DFT results

Formula & Symmetry & System & Functional & Remark & Result \\
\hline
4-atom tin cluster on the (110) surface of tantalum & - & prior to any reaction with the substrate & r2SCAN+rVV10 & this method missed its lab check & energy of the heaped or upright form less the flat-lying form 1.29 eV \\
amorphous SiO2 with 4.1 OH per nm² & - & reaction Mo(cht)(CO)3 → Mo(cht)(CO)2* + CO (Mo(cht)(CO)3 = tricarbonyl(cycloheptatriene)molybdenum) at a full inhibitor layer of acetic acid (bound by AcOH + OH* → C2H3O2* + H2O; 3.4 per nm²), 1.45 nm² cell & optB88-vdW//r2SCAN+rVV10 & not checked against measurements; a spectator ligand has slipped on or left its metal; one patch of a glass that a learned potential made; the separated products may be too high; the slab has a lower form & overall energy change of reaction from isolated reactants to isolated products 1.48 eV \\
titanium disilicide & Fddd, no. 70 & vacancy-mediated Si self-diffusion jump, jump vector 0.25a + 0.07b + 0.25c, length 2.52 Å, where a is the shortest and c the longest cell edge & DFT-PBEsol & not checked against measurements & forward hop barrier 0.74 eV \\
rutile TiO2 & - & (100) film strained 25% of the way to the lattice of MoO2, space group Pnnm & r2SCAN+rVV10 & not checked against measurements & total-energy difference (strained minus stress-free cell) 9.7 meV per formula unit; mean in-plane stress (positive for tension) -2.1 GPa; ε$_{in}$-plane imposed through the basal lattice constant (tensile strain positive) 1.44 %; in-plane strain ε$_∥$ applied via c (> 0 for tension) -1.44 % \\
InGaZnO$_4$ quenched into the amorphous state at 3 K ps⁻¹ & - & In atom (bonded to 6 O; 2.68 Å from the defect) at interstitial H (charge -1; as a hydroxyl; nearest metals Zn at 2.4 Å, Ga at 2.5 Å, In at 2.6 Å, In at 2.7 Å and Zn at 3.0 Å) & DFT-r2SCAN & not checked against measurements; a learned potential made the glass; it may ionize in a larger cell; metals trap two of the electrons, and in HSE06 such forms are almost never as stable as charge +1; includes a lasting rearrangement of the glass; without the cell's charged background, about 0.2 eV higher per unit of positive charge; with the core hole its sign may differ & In 1s binding energy shift in the initial-state approximation, relative to the In mean in the pristine film 0.23 eV; initial-state indium 1s core-electron binding energy minus that of the same atom without the defect 0.44 eV \\
the aqueous oxidation of the Si-Si bond of Si(SiH3)F2-SiH3 (a cluster model of silicon) by H2SO5 & - & 3 further explicit waters, etchant at 1 mol/L, its parts already together, multistep oxidation & ωB97M-V/C-PCM//B3LYP-D4 & this method missed its lab check; a structure keeps a stray imaginary mode & reactant-complex free energy at 25 °C, referenced to the free reactants 29.1 kJ mol⁻¹ \\
diamond cubic Si & Fd-3m & vacancy of Si next to a vacancy of Si, charge +1, spin 1/2, about C2h symmetry, nucleus: Si with 4 Si at 2.35 to 2.38 Å, 3.81 Å from the atom with the most spin, mean of 4 alike & r2SCAN on HSE06 geometries & the ground state is unsure; not the lowest state that a search found & Voronoi spin population of the atom 0.016 electrons \\
rearranged form of amorphous Si3N4 with NH2 and NH, then modified (added HCl: 5.2 per nm²) & - & recoil ejection of NH4 from the surface, kick along the outward normal to the group NH4 as a whole, which has no covalent bonds to the surface and whose N lies 1.01 Å below the highest atom, 1.16 nm² cell at 0 K & r2SCAN+rVV10 on r2SCAN geometries & not checked against measurements; it's an ion on the surface but leaves neutral, so this includes moving an electron; a learned potential made the glass & single-point removal energy of neutral NH$_4$ with no geometry optimization 5.55 eV \\